Simulation summary

crystal  symmetry  system  functional  result
SnS2  Fd-3m  Te substituting for S, 1 in 32  r²SCAN  a-axis length 10.49 Å; average of the 3 shortest interatomic distances from the doping site 2.861 Å; relative variation of the volume per atom 1.439 %
triclinic In₂CrMnO₆  P1  phosphorus-on-oxygen substitution (site 4 of 6), 1 of 18 replaced  MS-PBEl  cell spin magnetic moment 20 μ_B; maximum site-projected spin moment 3.743 μ_B
tetragonal Pt₉CuIn₂  P4/mmm  -  r²SCAN  a-axis length 3.970 Å; unit cell dimension c 11.91 Å
tetragonal HfZrAg  I4mm  (1 0 0) surface, 4.8 Å thick layer  HSE06  vacuum work function 3.60 eV